BeCd7SnSi7As12P4 [P1]; B3LYP; magnetic moment: 0.00 μB per atom
PaPdGa5 [P4/mmm, no. 123], (001) face, sites: 2; RPA, on RPBE's structures; adsorption energy of CO in the RPA: -0.69 eV
AcCuO3 [Pm-3m, no. 221]; r2SCAN+U; largest atomic moment: 0.75 μB; magnetisation: 0.00 T; lead of parallel spins over the best other order: -119 meV per magnetic atom
K3Al3Sb4 [Pnna, no. 52]; r2SCAN meta-GGA; density: 3.35 g/cm³; energy above competing phases: 29 meV/atom; cohesive energy: 2.82 eV/atom